Compound	Space group	Method	Remark	E(lowest non-FM order) − E(FM) [meV per magnetic atom]
NpO3	I4/mcm	r2SCAN meta-GGA	-	-22
UAl2Si2	P-3m1	r2SCAN meta-GGA	-	31
URh2Cd2	I4/mmm	r2SCAN meta-GGA	the magnetic order is undecided	1